crystal & symmetry & system & functional & remark & result \\
\hline
Ru (ruthenium) & Fm-3m, #225 & isotropic in-plane tensile strain, (111) orientation, out-of-plane lattice spacing optimized & RPBE & past the first instability in r2SCAN & mean in-plane true stress (at 4% biaxial strain) 21.4 GPa; mean in-plane true stress (at 6% biaxial strain) 28.4 GPa; mean in-plane true stress (at 8% biaxial strain) 33.4 GPa; mean in-plane true stress (at 10% biaxial strain) 36.8 GPa; mean in-plane true stress (at 12% biaxial strain) 38.7 GPa; mean in-plane true stress (at 14% biaxial strain) 39.1 GPa \\
CdTe (cadmium telluride) & F-43m, #216 & isotropic in-plane tensile strain, (111) orientation, out-of-plane lattice spacing optimized & DFT-PBEsol & past the first instability in r2SCAN & mean in-plane true stress (at 16% biaxial strain) 6.66 GPa; mean in-plane true stress (at 18% biaxial strain) 6.81 GPa; mean in-plane true stress (at 20% biaxial strain) 6.87 GPa; mean in-plane true stress (at 22% biaxial strain) 6.84 GPa; mean in-plane true stress (at 24% biaxial strain) 6.75 GPa; mean in-plane true stress (at 26% biaxial strain) 6.60 GPa \\